compound; symmetry; case; theory; remark; result
beta-silicon nitride; -; P_Si-P_Si complex, spin magnetic moments of 1 and 0 μB in charge states -1 and -2, respectively; DD-r2SCAN; "it has rearranged away from the named sites; one charge is never the lowest (negative U); such barriers missed their lab check, and real ones can be far lower"; "height of the crossing point above the initial-state minimum in the configuration coordinate diagram, electron capture at q = -1 0.13 eV; Marcus barrier height for electron trapping at the defect with charge -1 0.08 eV; Marcus activation energy for hole capture by the defect in charge state -2 2.33 eV"
gas-phase conversion of SiHCl2F to SiCl2F2 via protonolysis by HF with release of H2; -; -; PW6B95-D3(BJ)//ωB97X-D3(BJ); -; ΔH of reaction at 298 K -131.2 kJ mol⁻¹
bare Ge(100), with buckled dimers (p(2×2)); -; "C atom (bonded to 3 H and C; one of 2 alike) of intact adsorbed Ru(EtCp)2, coverage 0.78 per nm²"; r2SCAN ΔSCF on r2SCAN+rVV10 geometries; "not checked against measurements; partly dissociated, with a bond stretched by over 18%"; "core-level C 1s binding-energy shift (relative to C bonded to 3 H and C in gaseous Ru(EtCp)2) -0.28 eV; initial-state part of the C 1s shift (relative to C bonded to 3 H and C in gaseous Ru(EtCp)2) 1.16 eV; final-state (screening) part of the C 1s shift (relative to C bonded to 3 H and C in gaseous Ru(EtCp)2) -1.44 eV"
YAl3N4; Cm; Sc_Y, ordered structure, atoms exchanged with the bulk elements; r2SCAN with HSE06 band edges; not checked against measurements; "E_form (EF at midgap) -1.38 eV; thermodynamically stable charge state at EF = E_VBM + Eg/2 0.00 e"
interstitial O near the interface of amorphous HfO2 on monolayer MoS2; -; 0.1 Å into the monolayer MoS2 from interface 1, bonded to 1 S at charge 0, bonded to 1 H + 1 Hf at charge -2, Fermi level at the VBM of monolayer MoS2, against O2 molecules; HISS; "one site in one model; the defect moves or rebonds away from this site; not checked against measurements"; E^f (q = -2) 2.76 eV
amorphous multicomponent oxide with In, Ga and Zn cations in a mole ratio of 4:2:3; -; "Ga atom (bonded to 4 O; 3.21 Å from the defect) at an O vacancy holding one H (charge -1; as H on metal; the missing O was bonded to 1 In, 1 Ga and 2 Zn; nearest metals Ga at 1.7 Å, Zn at 1.9 Å, Zn at 1.9 Å, In at 2.6 Å and Ga at 3.2 Å)"; LAK on r2SCAN geometries; "such values missed their lab check; a learned potential made the glass; metals trap two of the electrons, and in HSE06 such forms are almost never as stable as charge +1; the sign means little, as η is near 1"; ⁷¹Ga C_Q 17.2 MHz
surface reaction CO2(a) → CO(a) + O(a) on Mo(321) at a pre-existing CO coverage of 9.0 nm⁻²; -; 1.11 nm² of surface per periodic cell; RPBE//rev-vdW-DF2; "the surface itself rearranges; the layer rearranges into a lower form than its reference; the layer rearranges into a higher form than its reference, and a lower one may exist; the layer has a lower arrangement that the search missed; the barrier may be far too high, as the path may not begin at the reactant's lowest pose; the search may have missed a lower arrangement of the layer"; reverse activation energy relative to the separately adsorbed products 0.55 eV
otherwise H-covered Si(110); -; "band of the bend of SiH bonded to Ge and two Si (mixed with the bend of SiH bonded to three Si; 2 modes per cell) at the reacting site after the step SiHCl3(g) → SiHCl2* + Cl* (at two bonded surface atoms (bare Ge and bare Ge)), 1.3 nm² cell"; rev-vdW-DF2; the product may have lower forms; intensity-weighted centroid of the harmonic frequencies 606 cm^-1
pristine C54 TiSi2(001); -; S atom (bonded to C, and to Si and Ti of the surface) of intact adsorbed COS, surface coverage 0.64 nm⁻²; r2SCAN ΔSCF on r2SCAN+rVV10 geometries; "not checked against measurements; the thin slab distorts; the surface is metastable, as it has a lower form; partly dissociated, with a bond stretched by over 18%"; "S 2p3/2 BE shift (after adding the work function of the surface without adsorbates, reference: S attached to C in COS vapor) -4.71 eV; S 2p3/2 BE shift, initial-state part (adsorbate-free surface WF added, reference: S bonded to C in gas-phase COS) -0.74 eV; S 2p3/2 BE shift due to final-state effects, referenced to S bound to C in COS vapor (WF of the adsorbate-free surface added to the BE) -3.97 eV"
PbZrO3; Pbam; Sn on Pb's site, on the 4g site with 4 O neighbours at a mean 2.50 Å; r2SCAN with HSE06 band edges; "a charge may not be stable; the host's gap is unsure"; "charge-state transition level (0/4−) referenced to the VBM 3.64 eV; charge-state transition level (0/4−) under the CBM 0.22 eV"
Zn–Te oxidation by Br2(aq) in ZnTe modeled as the Zn(OH)(H2O)2-TeH cluster; -; reactants plus 3 explicit H2O, etchant conc. 1 M, multistep oxidative route; LC-ωPBE-D3(BJ)/SMD//B3LYP-D4; "this method missed its lab check; the metal has fewer neighbors than in many solids, so may react far more easily than its film; the metal may hold too few waters; ωB97M-V's barriers on metals are below measured ones"; "Δ‡G at 25 °C (greatest increase from the reactants or any preceding local minimum) 18.2 kJ mol⁻¹; lg(k/s⁻¹) per bond from Eyring theory at 25 °C and c(etchant) = 1 mol/L 9.6"
CH3O* on tmm-precovered Ru(0001) (2.9 tmm/nm²); -; 1.02 nm² cell, tmm: trimethylenemethane; optB88-vdW//rev-vdW-DF2; the same calculation in rev-vdW-DF2 missed its lab check on clean surfaces; "energy of formation from CH4(g), H2O(g) and H2(g) 0.77 eV; E_ads − E_ads(clean surface), positive if weaker 0.49 eV"